Calculated properties

When orthorhombic AlY<sub>2</sub>(001) in Pnma (thickness t = 14.1 Å) is calculated with r2SCAN, the density of states within about 0.2 eV of the Fermi energy is 0.935 states/eV per atom.

When tetragonal AlCa<sub>4</sub>Zn(110) in P4/mmm (thickness t = 10.4 Å) is calculated with LDA (remark: doubtful), the density of states within about 0.2 eV of the Fermi energy is 0.891 states/eV per atom.

When orthorhombic Mo<sub>2</sub>Nb<sub>2</sub>Si<sub>10</sub>Ta(010) in Fmmm (thickness t = 8.0 Å) is calculated with optB88-vdW, the density of states within about 0.2 eV of the Fermi energy is 0.426 states/eV per atom.

When tetragonal Ir<sub>3</sub>MgNb<sub>2</sub> in P4/mmm is calculated with LDA, the density of states within about 0.2 eV of the Fermi energy is 0.803 states/eV per atom.

We ran HSE06 on the (110) surface of TaW5Mo4 in P4/mmm (8.9 Å film) and found that its density of states within about 0.2 eV of the Fermi energy is 0.600 states/eV per atom.

When tetragonal Au<sub>2</sub>EuGe<sub>2</sub>(100) in I4/mmm (thickness t = 4.4 Å) is calculated with HISS, the density of states within about 0.2 eV of the Fermi energy is 0.380 states/eV per atom, the spin polarization near E<sub>F</sub> is 6.91 % and the maximum site-projected spin moment is 7.033 μB.

We ran r2SCAN on monoclinic AuHf<sub>2</sub>Pt(100) in P2<sub>1</sub>/m (thickness t = 10.2 Å) (remark: doubtful) and found that its density of states within about 0.2 eV of the Fermi energy is 0.559 states/eV per atom.

We ran PBEsol on hexagonal FeSn<sub>2</sub>Y<sub>6</sub>(10-10) in P-62m (thickness t = 7.0 Å) and found that its density of states within about 0.2 eV of the Fermi energy is 1.071 states/eV per atom and its spin polarization near E<sub>F</sub> is -0.84 %.

When hexagonal Nb<sub>2</sub>TiZn<sub>6</sub> in P6/mmm is calculated with TM, the density of states within about 0.2 eV of the Fermi energy is 0.540 states/eV per atom.

When a sheet of TaPtS2Se2 in Cm (2 layers) is calculated with r2SCAN, the density of states within about 0.2 eV of the Fermi energy is 0.591 states/eV per atom.

We ran vdW-DF-cx on a (010) film of Hf3Pt2PdZnIn2 (about 13 Å thick ({10-10} on the underlying hexagonal axes)) and found that its density of states within about 0.2 eV of the Fermi energy is 0.684 states/eV per atom.

We ran r2SCAN on the (010) surface of LaYIrGa in Amm2 (6.2 Å film) and found that its density of states within about 0.2 eV of the Fermi energy is 0.848 states/eV per atom.

We ran HSE06 on orthorhombic CoNb(010) in Pnma (thickness t = 7.9 Å) and found that its density of states within about 0.2 eV of the Fermi energy is 0.739 states/eV per atom.

When hexagonal AsLaPt(11-20) in P-6m2 (thickness t = 10.8 Å) is calculated with PBEsol, the density of states within about 0.2 eV of the Fermi energy is 0.426 states/eV per atom.

When the (11-20) surface of Sc2ZrN2 in R-3m (6.4 Å film) is calculated with r2SCAN+SOC, the density of states within about 0.2 eV of the Fermi energy is 0.614 states/eV per atom.

When the (100) surface of GdFe2B2 in I4/mmm (3.6 Å film) is calculated with HISS, the density of states within about 0.2 eV of the Fermi energy is 0.366 states/eV per atom, the spin polarization near E<sub>F</sub> is 39.98 % and the maximum site-projected spin moment is 7.002 μB.

We ran r2SCAN+SOC on CuAuSn in F-43m and found that its density of states within about 0.2 eV of the Fermi energy is 0.330 states/eV per atom and its avg. Fermi velocity v<sub>F</sub> is 12.37 10⁵ m/s.

When the (110) surface of Pt4Cu in I4/m (12.9 Å film) is calculated with r2SCAN+rVV10, the density of states within about 0.2 eV of the Fermi energy is 1.214 states/eV per atom.

We ran r2SCAN+SOC on tetragonal CaLaZn(100) in I4mm (thickness t = 3.6 Å) (remark: doubtful) and found that its density of states within about 0.2 eV of the Fermi energy is 1.257 states/eV per atom.

We ran N12 on rhombohedral IrRh<sub>4</sub>(10-11) in R-3m (thickness t = 6.9 Å) and found that its density of states within about 0.2 eV of the Fermi energy is 1.719 states/eV per atom.

We ran PBEsol on monoclinic ordered Si<sub>1.5</sub>Ge<sub>0.5</sub>C(010) in Cm (thickness t = 6.2 Å) and found that its density of states within about 0.2 eV of the Fermi energy is 0.237 states/eV per atom.

When tetragonal AlTi<sub>5</sub>Zn<sub>2</sub> in I4/mmm is calculated with BEEF-vdW, the density of states within about 0.2 eV of the Fermi energy is 1.064 states/eV per atom.

We ran PBEsol on orthorhombic Si<sub>6</sub>V<sub>2</sub>W(001) in C222 (thickness t = 6.4 Å) and found that its density of states within about 0.2 eV of the Fermi energy is 0.970 states/eV per atom.

We ran PBEsol on rhombohedral Au<sub>3</sub>Sb<sub>2</sub>(11-20) in R-3m (thickness t = 5.9 Å) and found that its density of states within about 0.2 eV of the Fermi energy is 0.487 states/eV per atom.